ωB97X-D3(BJ) run on gaseous Mn(NH2)(CO)3⁻, doublet, anion of: amidotricarbonylmanganese finished: minimum stockholder (Hirshfeld) spin population summed over C and O of one carbonyl ligand = -0.02, maximum Hirshfeld spin population on a single CO ligand = 0.05